formula	symmetry	system	functional	result
IrNiCu3Al5	Cm	+4.5% shear strain between [100] and [010]	DFT (r2SCAN)	density of states within about 0.2 eV of the Fermi level 0.299 states/eV per atom; energy relative to the unstrained cell 7.215 meV/atom; shear stress 3.707 GPa
Ti3S5Te	P31m	-	SG4	density of states within about 0.2 eV of the Fermi level 0.260 states/eV per atom
CaFeIrGe2	I-4m2	+1.5% biaxial strain in the (100) plane	hybrid DFT (HSE06)	density of states within about 0.2 eV of the Fermi level 0.290 states/eV per atom; spin polarisation near the Fermi level 18.93 %; largest spin moment on one atom 3.223 μB
WFe2Ni	P4/mmm	+1.6% biaxial strain in the (001) plane, other dimensions held	DFT (PBEsol)	density of states within about 0.2 eV of the Fermi level 0.831 states/eV per atom; mean Fermi velocity 2.516 10⁵ m/s; spin polarisation near the Fermi level -45.14 %; largest spin moment on one atom 1.082 μB; orbital moment of the most magnetic element 0.038 μB; energy relative to the unstrained cell 10.24 meV/atom
NbFe4Rh	F-43m	spins parallel	WC	density of states within about 0.2 eV of the Fermi level 1.093 states/eV per atom; spin polarisation near the Fermi level -12.78 %; largest spin moment on one atom 1.865 μB
Au3Ge	Imm2	-	DFT (LDA)	density of states within about 0.2 eV of the Fermi level 0.349 states/eV per atom; mean Fermi velocity 7.786 10⁵ m/s; energy relative to the Pmmn structure 3.70 meV/atom
CrPt5	P4/mmm	-	optB88-vdW	density of states within about 0.2 eV of the Fermi level 1.285 states/eV per atom; spin polarisation near the Fermi level 7.45 %; largest spin moment on one atom 0.753 μB
Ti2TaMoCu2	P4mm	-	vdW-DF3-opt1	density of states within about 0.2 eV of the Fermi level 0.753 states/eV per atom
Lu4ScIn5	P4/mmm	-	DFT (r2SCAN)	density of states within about 0.2 eV of the Fermi level 0.711 states/eV per atom
V2TiSi2C5	P3m1	on the lattice of W2TiSi2C5	DFT (r2SCAN)	density of states within about 0.2 eV of the Fermi level 0.317 states/eV per atom; spin polarisation near the Fermi level 41.48 %; largest spin moment on one atom 0.710 μB
GaNi6Si	P4/mmm	-	DFT (r2SCAN)	density of states within about 0.2 eV of the Fermi level 0.597 states/eV per atom; spin polarisation near the Fermi level -66.87 %; largest spin moment on one atom 0.245 μB
In3GaO	Pm-3m	-	DFT (PBEsol)	density of states within about 0.2 eV of the Fermi level 0.582 states/eV per atom; elastic constant C11 50.00 GPa; elastic constant C12 52.91 GPa; elastic constant C44 -9.55 GPa
Pb3NiN2O	P4/mmm	-	revTPSS	density of states within about 0.2 eV of the Fermi level 0.483 states/eV per atom; spin polarisation near the Fermi level -28.41 %; largest spin moment on one atom 0.515 μB
NiAg6	I4/mmm	-	DFT (PBEsol)	density of states within about 0.2 eV of the Fermi level 0.441 states/eV per atom; shear modulus (Hill average) 39.18 GPa; Young's modulus (Hill average) 106.7 GPa; Poisson's ratio (Hill average) 0.362; longitudinal speed of sound in a polycrystal 4.123 km/s; transverse speed of sound in a polycrystal 1.917 km/s
Hf2Ni3CuAl2	P3m1	at 9 GPa	DFT (PBEsol)	density of states within about 0.2 eV of the Fermi level 0.459 states/eV per atom
TiSTe	P2/m	-	r²SCAN+SOC	density of states within about 0.2 eV of the Fermi level 0.284 states/eV per atom